DFT results

| crystal | symmetry | theory | hole effective mass (harmonic mean over directions) [m_0] |
|---|---|---|---|
| SrAg2Te2 | P-3m1 | HLE16 | 0.434 |